DFT-r2SCAN run on YMoN3 [P21/m], (010) facet, 3.6 Å film finished: calculated smallest direct gap = 1.770 eV
HSE12s run on Ba5Ca [P-62m], (10-10) facet, 19.1 Å film (remark: doubtful: the cells may differ in a second way, such as a distortion that only some of them made, so their differences needn't come from the stated change) finished: density of states within about 0.2 eV of the Fermi level = 1.443 states/eV per atom
DFT-r2SCAN run on Ag2HgGeSe2Te2 [C2] finished: lattice constant a = 13.66 Å, lattice constant b = 6.157 Å, lattice constant c = 6.138 Å
MS-PBEl run on V8Ga2C3N3 [P-3m1], substitutional B on the C site (B_C) (site 1 of 2), 11.1% B finished: density of states within about 0.4 eV of the Fermi level = 0.611 states/eV per atom
r2SCAN+D3(BJ)-ATM run on Sc6Sn2O [P-3m1] finished: density of states within about 0.2 eV of the Fermi level = 1.151 states/eV per atom
DFT-r2SCAN run on Sc3RuRh2Ga3 [P-62m], (10-10) facet, 18.9 Å film finished: surface energy = 1.73 J/m2
DFT (LDA) run on K2NaSbO4 [I-4], (100) facet, 15.3 Å film finished: ionization potential = 6.34 eV
DFT-r2SCAN run on Pd6NiAg [P4/mmm], neutral antisite Pd on the Ag sublattice (Pd_Ag), 32-atom cell finished: density of states within about 0.4 eV of the Fermi level = 1.081 states/eV per atom, spin polarisation near the Fermi level = -44.17 %, net spin moment of the cell = 11.91 μB, largest spin moment on one atom = 1.132 μB
optB86b-vdW run on SrSnS2 [Cm], (010) surface, 5.9 Å film finished: ionization potential = 4.01 eV
DFT-r2SCAN run on Pd4CuSn [C2/m] finished: lattice constant a = 4.644 Å, lattice constant b = 8.754 Å, lattice constant c = 4.622 Å, density = 11.07 g/cm³, mean distance to the nearest neighbour = 2.706 Å, β of the conventional cell = 103.8 °
DFT-r2SCAN run on Sr2PtI [P21/m], (001) surface, 9.0 Å film finished: mean distance to the nearest neighbour = 3.142 Å, distance between the film's outermost nuclei = 7.761 Å, shortest distance between two atoms = 2.943 Å
DFT-r2SCAN run on ScTaO4 (scandium tantalate) [Pmn21], substitutional P on the O site (P_O) (site 2 of 4), 1 in 16 finished: net spin moment of the cell = 1 μB, largest spin moment on one atom = 0.505 μB
DFT-PBEsol run on FeSi2 (iron disilicide) [Cmce], substitutional Li on the Fe site (Li_Fe) (site 1 of 2), 1 in 8 finished: net spin moment of the cell = 0.916 μB, largest spin moment on one atom = 0.182 μB
DFT-r2SCAN run on Nb6PtGa [I4/mmm], (100) surface, 7.1 Å film finished: density of states within about 0.2 eV of the Fermi level = 1.143 states/eV per atom
DFT-r2SCAN run on Ba3RuFe2O9 [P-3m1], substitutional Re on the Fe site (Re_Fe), 1 in 4 finished: lattice constant a = 5.695 Å, lattice constant c = 6.997 Å, mean distance from the doped site to its 6 nearest neighbours = 1.917 Å, change in volume per atom = 3.034 %
DFT-r2SCAN run on MgY3Ir2 [P4/mmm] finished: volume = 22.5 Å³/atom
EAM (force field) run on PtPd6Ag2 [C2/m], (100) surface, 8.3 Å film finished: surface energy = 1.56 J/m2
DFT-HSE06 run on ZrSnS4 [P21], substitutional Sc on the Zr site (Sc_Zr), 1 in 4 (remark: doubtful: it includes the strain energy of another functional's geometry) finished: substitution energy = 1.06 eV
DFT-r2SCAN run on Hf2PdSi2 [C2/m], (100) facet, 17.9 Å film finished: surface energy = 2.15 J/m2
DFT-HSE06 run on Ga2AlB2P5 [Cm], substitutional Ge on the Ga site (Ge_Ga) (site 2 of 2), 1 in 10 finished: substitution energy = 1.89 eV
r2SCAN+D3(BJ) run on TaW3Se6Te2 [Pmm2], substitutional Bi on the Se site (Bi_Se) (site 1 of 3), 4.17% Bi finished: density of states within about 0.4 eV of the Fermi level = 0.340 states/eV per atom
PET-OMAD-S (machine-learned potential) run on Y2Si3 [C2/m] finished: volume = 19.3 Å³/atom
DFT-r2SCAN run on V2Ni3 [Cmcm], (001) facet, 6.1 Å film finished: magnetic moment = 0.47 μB/atom
DFT-HSE06 run on BaTl2Cr2O8 [R-3m] finished: calculated widest gap near the Fermi level = 3.539 eV, calculated gap between filled and empty levels = 3.539 eV
DFT-r2SCAN run on Cu8GaSi2 [Immm] finished: formation energy = -0.05 eV/atom
DFT-HSE06 run on InGa2AlS6 [C2/c] finished: formation energy = -0.83 eV/atom
DFT-PBEsol run on SnSi8C [R3m], (11-20) facet, 7.5 Å film finished: surface energy = 0.86 J/m2
DFT-r2SCAN run on ScZrSnC [P-6m2], (11-20) facet, 8.3 Å film finished: calculated band gap = 0.00 eV
SevenNet-l3i5 (machine-learned potential) run on Rb2KOCl [Cmcm], (100) facet, 4.1 Å film finished: surface energy = 0.15 J/m2
DFT-r2SCAN run on InGa6As7 [R3m], neutral Ga vacancy (site 4 of 6), 42-atom cell finished: mean outward shift of the defect site's first shell of neighbours = -0.157 Å, largest shift of a host atom = 0.215 Å
PBEsol+U run on wolframite-type InVO4 [P2/c] finished: calculated widest gap near the Fermi level = 1.941 eV, calculated gap between filled and empty levels = 1.941 eV
DFT-r2SCAN run on LaRhNiSi2 [P4/nmm], (100) facet, 6.1 Å film finished: density of states within about 0.2 eV of the Fermi level = 0.883 states/eV per atom